Relaxed structures from a DFT study of In on Pt's site at the 1/2⟨110⟩ 60° dislocation in Pt (Fm-3m)

They can include metastable forms and reference structures, such as a clean host or a free molecule. Learned potentials proposed many of the starting structures, and made any amorphous part.

The defect in the dipole's cell (InPt629), relaxed in PBEsol with the first 426 atoms held:
630
Lattice="42.2779 0 -0.6929 1.1936 27.1104 0.6847 0 0 8.3149" pbc="T T T"
Pt 24.826 0.915 -0.37
Pt 19.886 1.14 -0.294
Pt 26.504 3.087 -0.287
Pt 14.929 1.365 -0.198
Pt 28.166 5.28 -0.194
Pt 23.306 5.441 -0.23
Pt 25.012 7.633 -0.173
Pt 39.349 7.726 -0.17
Pt 31.406 2.979 -0.138
Pt 41.211 3.319 -0.053
Pt 33.006 5.25 -0.098
Pt 37.839 5.403 -0.083
Pt 29.799 7.508 -0.136
Pt 34.577 7.553 -0.115
Pt 26.667 9.852 -0.117
Pt 36.293 3.096 -0.031
Pt 23.578 12.271 -0.046
Pt 20.491 14.74 0.061
Pt 22.11 16.962 0.119
Pt 6.497 8.136 0.16
Pt 23.827 19.183 0.162
Pt 19.104 19.406 0.208
Pt 20.867 21.591 0.25
Pt 3.283 10.302 0.276
Pt 22.611 23.738 0.27
Pt 24.325 25.874 0.278
Pt 1.832 7.935 0.397
Pt 19.376 26.111 0.375
Pt 3.902 3.552 0.641
Pt 0.425 5.613 0.55
Pt 2.385 1.282 0.67
Pt 5.384 5.79 0.67
Pt 7.409 1.505 0.841
Pt 27.291 0.828 1.023
Pt 22.359 1.022 1.047
Pt 17.409 1.259 1.143
Pt 24.053 3.176 1.091
Pt 12.444 1.446 1.191
Pt 28.954 3.017 1.151
Pt 19.124 3.394 1.151
Pt 9.064 3.68 1.159
Pt 30.59 5.237 1.244
Pt 25.738 5.352 1.16
Pt 20.866 5.542 1.173
Pt 15.929 5.752 1.247
Pt 27.405 7.556 1.227
Pt 22.625 7.728 1.214
Pt 41.734 7.829 1.162
Pt 14.135 3.605 1.255
Pt 35.419 5.313 1.308
Pt 40.266 5.507 1.277
Pt 10.762 5.854 1.346
Pt 32.19 7.507 1.269
Pt 36.963 7.631 1.253
Pt 17.899 7.949 1.26
Pt 13.284 8.148 1.343
Pt 29.034 9.793 1.27
Pt 24.306 9.941 1.27
Pt 19.616 10.17 1.302
Pt 25.925 12.167 1.324
Pt 42.171 1.156 1.377
Pt 38.747 3.204 1.353
Pt 8.763 8.133 1.436
Pt 14.958 10.408 1.369
Pt 21.236 12.392 1.36
Pt 16.558 12.638 1.411
Pt 22.828 14.614 1.423
Pt 2.049 26.11 1.411
Pt 7.009 26.345 1.436
Pt 10.299 10.499 1.458
Pt 11.866 12.784 1.473
Pt 18.149 14.861 1.467
Pt 13.451 15.044 1.499
Pt 8.742 15.061 1.545
Pt 19.773 17.083 1.526
Pt 15.062 17.283 1.539
Pt 10.327 17.362 1.539
Pt 7.154 19.589 1.536
Pt 3.893 21.74 1.505
Pt 8.726 21.892 1.52
Pt 5.439 24.047 1.453
Pt 5.625 10.413 1.583
Pt 7.17 12.741 1.56
Pt 4.032 14.919 1.631
Pt 5.595 17.263 1.58
Pt 21.477 19.298 1.577
Pt 16.719 19.502 1.596
Pt 11.931 19.631 1.558
Pt 23.322 21.483 1.603
Pt 13.566 21.857 1.617
Pt 25.098 23.625 1.606
Pt 10.327 24.161 1.561
Pt 4.186 8.041 1.68
Pt 0.937 10.184 1.742
Pt 2.468 12.557 1.679
Pt 18.426 21.693 1.653
Pt 20.14 23.853 1.695
Pt 15.229 24.049 1.711
Pt 21.849 25.993 1.715
Pt 11.971 26.372 1.709
Pt 16.908 26.219 1.792
Pt 2.878 5.714 1.933
Pt 1.406 3.435 2.005
Pt 4.893 1.414 2.082
Pt 6.46 3.672 2.175
Pt 24.826 0.915 2.402
Pt 19.886 1.14 2.478
Pt 9.943 1.492 2.474
Pt 26.504 3.087 2.484
Pt 21.594 3.28 2.498
Pt 23.306 5.441 2.541
Pt 14.929 1.365 2.573
Pt 31.406 2.979 2.634
Pt 16.637 3.508 2.587
Pt 28.166 5.28 2.577
Pt 18.411 5.65 2.59
Pt 8.079 5.824 2.644
Pt 29.799 7.508 2.636
Pt 25.012 7.633 2.599
Pt 39.349 7.726 2.602
Pt 20.252 7.835 2.617
Pt 36.293 3.096 2.741
Pt 41.211 3.319 2.719
Pt 11.615 3.668 2.662
Pt 33.006 5.25 2.674
Pt 37.839 5.403 2.688
Pt 13.394 5.828 2.683
Pt 34.577 7.553 2.657
Pt 15.576 8.061 2.684
Pt 26.667 9.852 2.654
Pt 21.955 10.049 2.667
Pt 17.285 10.295 2.717
Pt 23.578 12.271 2.726
Pt 11.017 8.177 2.773
Pt 12.629 10.482 2.798
Pt 18.898 12.518 2.77
Pt 14.214 12.732 2.826
Pt 20.491 14.74 2.833
Pt 2.986 23.939 2.84
Pt 4.534 26.236 2.789
Pt 6.497 8.136 2.932
Pt 7.97 10.47 2.898
Pt 9.519 12.784 2.899
Pt 15.803 14.967 2.87
Pt 11.096 15.078 2.904
Pt 22.11 16.962 2.891
Pt 17.423 17.193 2.923
Pt 7.96 17.331 2.938
Pt 12.695 17.344 2.923
Pt 23.827 19.183 2.934
Pt 4.767 19.512 2.939
Pt 9.541 19.634 2.925
Pt 6.312 21.83 2.886
Pt 11.142 21.902 2.95
Pt 7.883 24.131 2.87
Pt 9.486 26.403 2.935
Pt 3.283 10.302 3.048
Pt 4.817 12.664 3.001
Pt 6.387 15.004 2.968
Pt 19.104 19.406 2.98
Pt 14.325 19.58 2.967
Pt 20.867 21.591 3.021
Pt 15.994 21.783 3.035
Pt 22.611 23.738 3.042
Pt 12.779 24.121 3.044
Pt 24.325 25.874 3.05
Pt 17.681 23.958 3.103
Pt 19.376 26.111 3.147
Pt 1.832 7.935 3.169
Pt 14.443 26.308 3.173
Pt 0.425 5.613 3.322
Pt 2.385 1.282 3.441
Pt 3.902 3.552 3.412
Pt 5.385 5.79 3.442
Pt 7.409 1.505 3.613
Pt 27.291 0.828 3.794
Pt 22.359 1.022 3.818
Pt 17.409 1.259 3.915
Pt 28.954 3.017 3.923
Pt 24.053 3.176 3.863
Pt 19.124 3.394 3.923
Pt 9.064 3.68 3.931
Pt 25.738 5.352 3.931
Pt 20.866 5.543 3.944
Pt 41.734 7.829 3.933
Pt 12.444 1.446 3.963
Pt 14.135 3.605 4.027
Pt 30.59 5.237 4.016
Pt 40.266 5.507 4.048
Pt 15.929 5.752 4.018
Pt 32.19 7.507 4.04
Pt 27.405 7.556 3.998
Pt 36.963 7.631 4.025
Pt 22.625 7.728 3.986
Pt 17.9 7.949 4.032
Pt 29.034 9.793 4.042
Pt 24.306 9.941 4.042
Pt 42.171 1.156 4.149
Pt 38.747 3.204 4.125
Pt 35.419 5.313 4.079
Pt 10.763 5.854 4.118
Pt 13.284 8.148 4.114
Pt 19.616 10.17 4.074
Pt 14.958 10.408 4.14
Pt 25.925 12.167 4.095
Pt 21.236 12.392 4.132
Pt 8.763 8.133 4.208
Pt 10.299 10.499 4.23
Pt 16.558 12.638 4.183
Pt 11.866 12.784 4.245
Pt 22.828 14.614 4.195
Pt 18.149 14.861 4.239
Pt 5.439 24.047 4.225
Pt 2.049 26.11 4.182
Pt 7.009 26.345 4.208
Pt 7.17 12.741 4.331
Pt 13.451 15.044 4.271
Pt 8.742 15.061 4.316
Pt 19.773 17.083 4.298
Pt 15.062 17.283 4.311
Pt 10.327 17.362 4.311
Pt 21.477 19.298 4.349
Pt 7.153 19.589 4.308
Pt 11.931 19.631 4.33
Pt 3.893 21.74 4.277
Pt 8.726 21.892 4.292
Pt 10.327 24.161 4.332
Pt 5.625 10.413 4.355
Pt 2.468 12.557 4.45
Pt 4.032 14.919 4.403
Pt 5.595 17.263 4.352
Pt 16.719 19.502 4.367
Pt 23.322 21.483 4.375
Pt 18.426 21.693 4.425
Pt 13.566 21.857 4.389
Pt 25.097 23.625 4.377
Pt 4.186 8.041 4.452
Pt 0.937 10.184 4.514
Pt 20.14 23.853 4.467
Pt 15.229 24.049 4.482
Pt 21.849 25.992 4.487
Pt 11.971 26.372 4.48
Pt 16.908 26.219 4.564
Pt 2.878 5.714 4.705
Pt 1.406 3.435 4.777
Pt 4.894 1.414 4.854
Pt 6.46 3.672 4.947
Pt 24.826 0.915 5.174
Pt 19.886 1.14 5.25
Pt 9.943 1.492 5.246
Pt 14.929 1.365 5.345
Pt 26.504 3.087 5.256
Pt 21.594 3.28 5.27
Pt 28.166 5.28 5.349
Pt 23.306 5.441 5.313
Pt 31.406 2.979 5.406
Pt 16.638 3.508 5.359
Pt 11.615 3.668 5.433
Pt 33.006 5.25 5.445
Pt 18.412 5.65 5.362
Pt 8.079 5.824 5.416
Pt 29.799 7.508 5.408
Pt 25.012 7.633 5.37
Pt 34.577 7.553 5.428
Pt 39.349 7.726 5.373
Pt 20.252 7.835 5.389
Pt 26.667 9.852 5.426
Pt 21.955 10.049 5.439
Pt 36.293 3.096 5.513
Pt 41.211 3.319 5.491
Pt 37.839 5.403 5.46
Pt 13.394 5.828 5.455
Pt 15.576 8.061 5.456
Pt 11.017 8.177 5.545
Pt 17.285 10.295 5.489
Pt 23.578 12.271 5.498
Pt 18.898 12.518 5.542
Pt 12.629 10.482 5.569
Pt 14.214 12.732 5.597
Pt 20.491 14.74 5.604
Pt 15.803 14.967 5.641
Pt 2.986 23.939 5.612
Pt 7.883 24.131 5.642
Pt 4.534 26.236 5.56
Pt 6.497 8.136 5.703
Pt 7.97 10.47 5.67
Pt 9.519 12.784 5.67
Pt 6.387 15.004 5.739
Pt 11.096 15.078 5.675
Pt 22.11 16.962 5.663
Pt 17.423 17.193 5.695
Pt 7.96 17.331 5.71
Pt 12.695 17.344 5.695
Pt 23.827 19.183 5.705
Pt 4.767 19.512 5.711
Pt 9.541 19.634 5.697
Pt 14.325 19.58 5.739
Pt 6.312 21.83 5.658
Pt 11.142 21.902 5.722
Pt 9.486 26.403 5.706
Pt 3.283 10.302 5.819
Pt 4.817 12.664 5.772
Pt 19.104 19.406 5.751
Pt 20.867 21.591 5.793
Pt 15.994 21.783 5.807
Pt 22.61 23.738 5.813
Pt 12.779 24.121 5.815
Pt 24.325 25.874 5.822
Pt 1.832 7.935 5.94
Pt 17.68 23.958 5.875
Pt 19.376 26.111 5.919
Pt 14.443 26.308 5.944
Pt 0.425 5.613 6.093
Pt 2.385 1.282 6.213
Pt 3.902 3.552 6.184
Pt 5.385 5.79 6.213
Pt 7.409 1.505 6.384
Pt 27.291 0.828 6.566
Pt 22.359 1.022 6.59
Pt 24.053 3.176 6.634
Pt 17.409 1.259 6.687
Pt 12.444 1.446 6.735
Pt 28.954 3.017 6.695
Pt 19.124 3.394 6.695
Pt 9.064 3.68 6.702
Pt 25.738 5.352 6.703
Pt 20.866 5.543 6.716
Pt 41.734 7.829 6.705
Pt 14.135 3.605 6.798
Pt 30.59 5.237 6.788
Pt 40.266 5.507 6.82
Pt 15.929 5.752 6.79
Pt 32.19 7.507 6.812
Pt 27.405 7.556 6.77
Pt 36.963 7.631 6.797
Pt 22.625 7.728 6.758
Pt 17.9 7.949 6.803
Pt 29.034 9.793 6.814
Pt 24.306 9.941 6.814
Pt 19.616 10.17 6.846
Pt 42.171 1.156 6.921
Pt 38.747 3.204 6.897
Pt 35.419 5.313 6.851
Pt 10.762 5.854 6.889
Pt 13.284 8.148 6.886
Pt 14.958 10.408 6.912
Pt 25.925 12.167 6.867
Pt 21.236 12.392 6.904
Pt 8.763 8.133 6.98
Pt 10.299 10.499 7.002
Pt 16.558 12.638 6.954
Pt 11.866 12.784 7.017
Pt 22.828 14.614 6.966
Pt 18.149 14.861 7.011
Pt 13.451 15.044 7.042
Pt 3.893 21.74 7.048
Pt 5.439 24.047 6.996
Pt 2.049 26.11 6.954
Pt 7.009 26.345 6.979
Pt 5.625 10.413 7.126
Pt 7.17 12.741 7.103
Pt 8.742 15.061 7.088
Pt 19.773 17.083 7.07
Pt 5.595 17.263 7.123
Pt 15.062 17.283 7.083
Pt 10.327 17.362 7.083
Pt 21.477 19.298 7.12
Pt 16.719 19.502 7.139
Pt 7.153 19.589 7.08
Pt 11.931 19.631 7.101
Pt 23.322 21.483 7.147
Pt 8.726 21.892 7.063
Pt 25.097 23.625 7.149
Pt 10.327 24.161 7.104
Pt 4.186 8.041 7.224
Pt 2.468 12.557 7.222
Pt 4.032 14.919 7.174
Pt 18.426 21.693 7.196
Pt 13.566 21.857 7.16
Pt 20.14 23.853 7.239
Pt 0.937 10.184 7.286
Pt 15.229 24.049 7.254
Pt 21.849 25.992 7.259
Pt 16.908 26.219 7.336
Pt 11.971 26.372 7.252
Pt 1.406 3.435 7.549
Pt 2.878 5.714 7.477
Pt 4.893 1.414 7.625
Pt 6.46 3.672 7.718
Pt 9.943 1.492 8.018
Pt 21.594 3.28 8.042
Pt 16.637 3.508 8.131
Pt 18.411 5.65 8.134
Pt 11.615 3.668 8.205
Pt 8.079 5.824 8.187
Pt 13.393 5.828 8.227
Pt 20.252 7.835 8.16
Pt 15.576 8.061 8.227
Pt 21.955 10.049 8.211
Pt 11.017 8.177 8.317
Pt 17.285 10.295 8.261
Pt 12.629 10.482 8.341
Pt 18.898 12.518 8.314
Pt 4.533 26.236 8.332
Pt 7.97 10.47 8.442
Pt 14.214 12.732 8.369
Pt 9.519 12.784 8.442
Pt 15.803 14.967 8.413
Pt 11.096 15.078 8.447
Pt 6.312 21.83 8.429
Pt 2.986 23.939 8.384
Pt 7.883 24.131 8.414
Pt 4.817 12.664 8.544
Pt 6.387 15.004 8.511
Pt 17.423 17.193 8.467
Pt 7.96 17.331 8.482
Pt 12.695 17.344 8.467
Pt 4.767 19.512 8.483
Pt 9.541 19.634 8.468
Pt 14.325 19.58 8.511
Pt 11.142 21.902 8.493
Pt 9.485 26.403 8.478
Pt 15.994 21.783 8.578
Pt 17.68 23.958 8.647
Pt 12.779 24.121 8.587
Pt 14.443 26.308 8.716
Pt 29.76 0.77 -0.293
Pt 40.861 10.072 -0.264
Pt 42.399 12.441 -0.334
Pt 39.26 14.581 -0.254
Pt 36.133 9.879 -0.158
Pt 37.697 12.219 -0.21
Pt 36.109 16.726 -0.153
Pt 31.402 9.776 -0.116
Pt 28.277 12.092 -0.076
Pt 32.987 12.079 -0.12
Pt 34.559 14.407 -0.135
Pt 34.724 0.798 -0.025
Pt 39.683 1.031 0.013
Pt 29.862 14.352 -0.049
Pt 25.169 14.495 0.011
Pt 31.43 16.639 -0.031
Pt 32.941 19.009 0.032
Pt 26.767 16.725 0.055
Pt 28.432 18.986 0.088
Pt 30.939 21.279 0.099
Pt 25.803 21.382 0.179
Pt 27.599 23.531 0.177
Pt 29.288 25.692 0.237
Pt 32.653 23.474 0.262
Pt 34.313 25.648 0.54
Pt 36.307 21.362 0.632
Pt 39.345 25.857 0.748
Pt 37.82 23.588 0.752
Pt 42.796 23.823 0.782
Pt 41.302 21.53 0.865
Pt 39.927 19.202 1.034
Pt 40.05 12.324 1.116
Pt 41.609 14.699 1.065
Pt 32.245 0.746 1.242
Pt 38.499 9.964 1.182
Pt 35.341 12.135 1.227
Pt 36.916 14.455 1.202
Pt 38.452 16.829 1.152
Pt 33.85 3.012 1.32
Pt 33.768 9.812 1.256
Pt 30.633 12.061 1.29
Pt 32.211 14.359 1.297
Pt 33.76 16.673 1.303
Pt 35.241 19.002 1.284
Pt 37.201 0.907 1.403
Pt 27.514 14.402 1.369
Pt 29.095 16.652 1.4
Pt 24.439 16.837 1.476
Pt 30.678 18.959 1.456
Pt 26.146 19.071 1.516
Pt 28.346 21.309 1.522
Pt 33.655 21.311 1.538
Pt 30.117 23.473 1.548
Pt 2.385 19.419 1.591
Pt 26.804 25.77 1.625
Pt 0.874 17.069 1.685
Pt 31.786 25.656 1.711
Pt 35.259 23.489 1.941
Pt 36.84 25.73 2.091
Pt 41.837 25.984 2.124
Pt 38.836 21.421 2.228
Pt 40.317 23.701 2.183
Pt 42.293 19.315 2.338
Pt 42.398 12.44 2.438
Pt 29.759 0.773 2.477
Pt 40.86 10.071 2.508
Pt 39.264 14.576 2.517
Pt 40.8 16.951 2.454
Pt 37.555 19.088 2.523
Pt 36.132 9.874 2.615
Pt 37.7 12.2 2.565
Pt 34.561 14.401 2.638
Pt 36.109 16.72 2.617
Pt 34.726 0.799 2.746
Pt 31.402 9.779 2.655
Pt 28.278 12.093 2.695
Pt 32.986 12.083 2.651
Pt 29.863 14.353 2.722
Pt 31.426 16.639 2.743
Pt 39.684 1.031 2.783
Pt 25.168 14.494 2.783
Pt 26.765 16.722 2.827
Pt 32.963 19.005 2.774
Pt 28.423 18.988 2.867
Pt 31.003 21.288 2.865
Pt 1.466 21.641 2.915
Pt 27.603 23.531 2.949
Pt 3.232 17.173 3.011
Pt 25.812 21.383 2.95
Pt 32.676 23.469 3.021
Pt 29.289 25.694 3.008
Pt 1.679 14.814 3.078
Pt 34.319 25.653 3.309
Pt 36.306 21.357 3.397
Pt 37.821 23.587 3.526
Pt 39.348 25.858 3.52
Pt 41.307 21.53 3.636
Pt 42.797 23.824 3.553
Pt 41.609 14.699 3.837
Pt 39.921 19.205 3.787
Pt 40.05 12.324 3.89
Pt 38.452 16.832 3.923
Pt 32.247 0.746 4.014
Pt 33.768 9.812 4.028
Pt 38.499 9.964 3.957
Pt 35.341 12.136 4
Pt 36.917 14.458 3.961
Pt 33.85 3.012 4.092
Pt 30.632 12.061 4.063
Pt 27.514 14.402 4.14
Pt 32.212 14.359 4.07
Pt 33.759 16.677 4.075
Pt 35.239 19.005 4.051
Pt 37.202 0.908 4.174
Pt 29.095 16.652 4.174
Pt 24.439 16.836 4.249
Pt 30.69 18.961 4.199
Pt 26.145 19.071 4.287
Pt 28.354 21.312 4.295
Pt 33.653 21.314 4.315
Pt 30.125 23.476 4.314
Pt 2.384 19.419 4.363
Pt 26.804 25.771 4.397
Pt 0.874 17.068 4.459
Pt 31.786 25.664 4.475
Pt 35.255 23.497 4.71
Pt 36.842 25.732 4.862
Pt 41.844 25.988 4.895
Pt 38.846 21.43 4.998
Pt 40.328 23.706 4.953
Pt 42.282 19.316 5.111
Pt 42.399 12.441 5.21
Pt 40.797 16.958 5.225
Pt 29.76 0.772 5.25
Pt 40.861 10.072 5.28
Pt 37.697 12.219 5.338
Pt 39.261 14.581 5.288
Pt 37.566 19.103 5.279
Pt 31.402 9.776 5.426
Pt 36.133 9.878 5.386
Pt 32.986 12.08 5.421
Pt 34.56 14.407 5.409
Pt 36.107 16.735 5.384
Pt 34.727 0.799 5.518
Pt 28.276 12.092 5.466
Pt 29.861 14.351 5.493
Pt 31.431 16.639 5.515
Pt 32.956 19.003 5.546
Pt 39.684 1.032 5.556
Pt 25.169 14.495 5.554
Pt 26.767 16.725 5.599
Pt 28.433 18.988 5.637
Pt 30.959 21.282 5.634
Pt 25.806 21.383 5.721
Pt 1.466 21.638 5.687
Pt 27.6 23.532 5.718
Pt 1.679 14.813 5.85
Pt 3.232 17.173 5.783
Pt 32.661 23.487 5.78
Pt 29.289 25.693 5.779
Pt 36.306 21.409 6.142
Pt 34.32 25.652 6.085
Pt 37.848 23.612 6.304
Pt 42.799 23.824 6.325
Pt 39.358 25.867 6.292
Pt 41.303 21.53 6.409
Pt 41.607 14.701 6.608
Pt 39.905 19.208 6.567
Pt 38.499 9.968 6.727
Pt 40.05 12.327 6.661
Pt 36.911 14.483 6.738
Pt 38.451 16.836 6.692
Pt 32.246 0.744 6.785
Pt 33.768 9.811 6.799
Pt 30.629 12.054 6.834
Pt 35.34 12.142 6.771
Pt 32.204 14.342 6.841
Pt 33.759 16.673 6.847
In 35.243 19.074 6.845
Pt 37.199 0.906 6.947
Pt 33.85 3.012 6.863
Pt 27.514 14.402 6.912
Pt 29.099 16.652 6.944
Pt 24.44 16.837 7.02
Pt 30.704 18.956 6.979
Pt 26.145 19.071 7.058
Pt 2.384 19.419 7.134
Pt 28.332 21.309 7.065
Pt 33.515 21.329 7.079
Pt 30.116 23.475 7.086
Pt 0.873 17.069 7.23
Pt 26.804 25.77 7.169
Pt 31.784 25.658 7.252
Pt 35.237 23.477 7.489
Pt 36.832 25.728 7.635
Pt 40.326 23.704 7.728
Pt 41.842 25.986 7.669
Pt 38.834 21.429 7.77
Pt 42.282 19.317 7.879
Pt 40.798 16.957 7.997
Pt 37.573 19.086 8.07
Pt 1.465 21.639 8.459
Pt 1.679 14.813 8.621
Pt 3.232 17.173 8.554
